{"formula": "BaLaZnNbO6", "sg": "P1", "xc": "r2SCAN", "max. polar LO freq. [cm^-1]": 754}
{"formula": "VNbTaO6", "sg": "No. 163", "xc": "r²SCAN+U and HSE06", "max. polar LO freq. [cm^-1]": 782}
{"formula": "UCs2O2Br4", "sg": "No. 14", "xc": "r²SCAN and r²SCAN+rVV10", "max. polar LO freq. [cm^-1]": 933}
{"formula": "YScWO6", "sg": "P-31c", "xc": "r2SCAN", "max. polar LO freq. [cm^-1]": 756}
{"formula": "CaBa2C6O6N6", "sg": "No. 148", "xc": "r2SCAN", "max. polar LO freq. [cm^-1]": 1579}
{"formula": "HgOHF", "sg": "No. 19", "xc": "r2SCAN", "max. polar LO freq. [cm^-1]": 2970}
{"formula": "CoMnTiSi", "sg": "No. 216", "xc": "r2SCAN", "max. polar LO freq. [cm^-1]": 431}
{"formula": "Ga2Mg2Se4S", "sg": "No. 164", "xc": "r²SCAN and r²SCAN+rVV10", "max. polar LO freq. [cm^-1]": 354}